First-principles data

KErS2 (space group No. 166) by HSE06 (remark: 4f levels left out) => computed direct band gap 4.08 eV
HfTaN3 (space group No. 62) by r²SCAN => ρ_calc 11.70 g/cm3, E_hull (compound itself excluded from the hull) 49 meV atom⁻¹, crystal binding energy relative to isolated atoms 7.24 eV/atom